Simulation summary

[PBEsol] Mo2Pd3Au3 in Pmmn, 2 + 2 superlattice: net magnetic moment μ = 0.11 μB/atom
[PBEsol+SOC] MnPtSe2S2 in Cm, 1 + 1 superlattice: net magnetic moment μ = 0.49 μB/atom
[PBEsol] L21 FeCo2Ga: net magnetic moment μ = 1.25 μB/atom [measured: saturation moment per atom = 1.29 μB]
[LDA] B19 TiAu martensite (remark: doubtful: the result may owe much to the strain of another method's geometry): net magnetic moment μ = 0.25 μB/atom
[HSE06] Gd3InO in #221: net magnetic moment μ = 4.43 μB/atom
[PBEsol] YCoBi2 in #129: net magnetic moment μ = 0.22 μB/atom
[SOGGA] Gd4BiSbO4 in Pmmn, 2 + 2 superlattice: net magnetic moment μ = 2.79 μB/atom
[r²SCAN] FePdNi4 in P-3m1, 1 + 1 superlattice: net magnetic moment μ = 1.00 μB/atom
[PBEsol+SOC] TaCoNiAl in #156, superlattice, 3/3 stacking: net magnetic moment μ = 0.22 μB/atom
[HSE06] Ba2Co3Rh3Pb4 in P6/mmm, 2 + 2 superlattice: net magnetic moment μ = 0.53 μB/atom
[TM] Co2NiAl in #225: net magnetic moment μ = 0.71 μB/atom
[PBEsol] Gd2VAsO8 in #51, superlattice, 2/2 stacking: net magnetic moment μ = 1.17 μB/atom
[r²SCAN] ScTiAu2 in #25, superlattice, 1/1 stacking: net magnetic moment μ = 0.40 μB/atom
[vdW-DF] Mn2FeAl in #123: net magnetic moment μ = 1.36 μB/atom
[M06-SX] LaPrS2Cl2 in #99, superlattice, 1/1 stacking: net magnetic moment μ = 0.33 μB/atom
[PBEsol] Li2MnBr4 in #65: net magnetic moment μ = 0.71 μB/atom
[PBEsol] Fe2KSe2 in #139: net magnetic moment μ = 1.16 μB/atom
[PBEsol] LiSmTe2 in #166: net magnetic moment μ = 1.27 μB/atom
[HSE06] Ni3Pt in I4/mmm: net magnetic moment μ = 0.77 μB/atom [measured: Ni0.75Pt0.25 (alloy): saturation moment per atom = 0.44 μB]
[r²SCAN] Fe3CuBi2Sb2Te4 in #1, superlattice, 2/2 stacking (remark: not the ground state): net magnetic moment μ = 0.74 μB/atom
[PBEsol+SOC] Co2InS2 in I4/mmm: net magnetic moment μ = 0.30 μB/atom
[LDA] Rb2MnBr4 in #139 (remark: not the ground state): net magnetic moment μ = 0.71 μB/atom
[SCAN] Cs2MoI3Br3 in #156, superlattice, 1/1 stacking: net magnetic moment μ = 0.22 μB/atom
[WC] TiMnCo4Sn2 in P4/mmm, 1 + 1 superlattice: net magnetic moment μ = 0.86 μB/atom